Simulation summary

According to PET-OMat-S (machine-learned potential), Mn2PdAu in Fm-3m (remark: not the ground state) has a formation energy of -0.1 eV per atom.
At the DFT (PBEsol) level, rhombohedral Cs2SeBr3I3 in R3m shows a formation energy of -1.0 eV per atom.
At the rVV10 level, cubic InCu2Au in F-43m shows a formation energy of 0.0 eV per atom.
At the SevenNet-l3i5+D3(BJ) (machine-learned potential) level, hexagonal GaInCu2O4 in P-6m2 shows a formation energy of -1.2 eV per atom.
At the PBE+U level, tetragonal TlCo3O4 in I4/m shows a formation energy of -1.0 eV per atom.
According to r²SCAN+D3(BJ), monoclinic Bi4AsO4I in C2/m (remark: doubtful: it includes the strain energy of another functional's geometry) has a formation energy of -1.0 eV per atom.
At the DFT-LDA level, cubic NbP in Fm-3m shows a formation energy of -0.7 eV per atom.
At the DFT (PBE) level, orthorhombic Ag2SiO3 in Cmcm shows a formation energy of -1.4 eV per atom.
At the DFT (PBEsol) level, orthorhombic TaNb3O8 in Cmmm shows a formation energy of -2.6 eV per atom.
According to vdW-DF2, W2CrO9 in Cmmm (remark: doubtful: it includes the strain energy of another functional's geometry) has a formation energy of -2.1 eV per atom.
At the rev-vdW-DF2 level, CuPbSTe in R3m shows a formation energy of -0.1 eV per atom.
At the PET-OMAD-S (machine-learned potential) level, monoclinic HfSn2GeP4 in Cm shows a formation energy of 0.0 eV per atom.
At the DFT (PBEsol) level, MnFePtCo5 in Pmmm (remark: doubtful: it includes the strain energy of another functional's geometry) shows a formation energy of 0.0 eV per atom.
According to PET-OMAD-S (machine-learned potential), WTi2SnS8 in C2/m has a formation energy of -0.9 eV per atom.
At the rev-vdW-DF2 level, NbMoS3Se in P3m1 (remark: doubtful: it includes the strain energy of another functional's geometry) shows a formation energy of -1.0 eV per atom.
According to revPBE, AuCoSe2 in R3m has a formation energy of 0.1 eV per atom.
According to PET-OMat-S (machine-learned potential), hexagonal V3Al3N8 in P-6 has a formation energy of -0.9 eV per atom.
According to DFT (PBE), orthorhombic PdCo3 in Imm2 (magnetic ordering: ferromagnetic) has a formation energy of 0.1 eV per atom.
At the optB88-vdW level, orthorhombic MoW3Se4Te4 in Pmm2 (remark: doubtful: it includes the strain energy of another functional's geometry) shows a formation energy of -0.3 eV per atom.
According to DFT-LDA, tetragonal Sn2PbBaO6 in P4/mmm (remark: doubtful: it includes the strain energy of another functional's geometry) has a formation energy of -2.1 eV per atom.
At the DFT-LDA level, monoclinic Bi2SbGaTe6 in Cm (remark: doubtful: it includes the strain energy of another functional's geometry) shows a formation energy of -0.2 eV per atom.
At the PW91 level, tetragonal Ni6CoMn in P4/mmm (remark: doubtful: it includes the strain energy of another functional's geometry) shows a formation energy of -0.1 eV per atom.
According to DFT (PBE), SrFe2HfO6 in R32 (remark: not the ground state) has a formation energy of -2.1 eV per atom.
At the MACE-MPA-0 (machine-learned potential) level, orthorhombic SnSi3C2Ge2 in Pmm2 (remark: doubtful: it relaxed to a cell whose proportions differ from the given one's by over 8%) shows a formation energy of 0.2 eV per atom.
According to DFT (PBEsol), tetragonal HfO2 has a formation energy of -3.6 eV per atom. When HfO2 (monoclinic, P21/c) is measured, the formation enthalpy is -1113 kJ/mol (298 K).
At the DFT (PBE) level, tetragonal MnNi in P4/mmm (remark: doubtful: it includes the strain energy of another functional's geometry) shows a formation energy of -0.1 eV per atom.
According to DFT (PBE), tetragonal SnMgSeTe in P4/mmm has a formation energy of -0.6 eV per atom.
According to DFT (PBEsol), BaAgAs in P63/mmc has a formation energy of -0.8 eV per atom.
According to DFT (PBE), orthorhombic AlCuCoTi in Pmmm has a formation energy of -0.3 eV per atom.
According to PBEsol+D3(BJ), rhombohedral GaInSe2 in R3m has a formation energy of -0.5 eV per atom.
According to LAK, orthorhombic Pt2VZrSi2 in Pmn2_1 (magnetic ordering: ferromagnetic) (remark: doubtful: it includes the strain energy of another functional's geometry) has a formation energy of -0.9 eV per atom.
According to DFT (PBEsol), Zn3Ru2 in P4132 has a formation energy of -0.1 eV per atom.